Simulation summary

- Co_2 on clean RuAl(110), lowest-energy isomer identified, without surface reaction: DFT-PBEsol (remark: the same calculation in r2SCAN+rVV10 missed its lab check) binding energy per atom against isolated adatoms (positive if bound) -0.01 eV, energy to detach one atom as an isolated adatom -0.02 eV, energy per atom relative to the bulk metal 1.11 eV, binding energy per atom against free atoms (positive if bound) 4.71 eV